compound, symmetry, functional, principal component of the electric field gradient at the manganese site [×10²¹ V/m²], electric field gradient asymmetry η at the manganese nucleus, absolute value of the nuclear quadrupole coupling constant of manganese [MHz], highest Mn NQR frequency [MHz]
La3Mn2Ga9, Immm, r2SCAN, -1.13, 0.23, 9.04, 2.69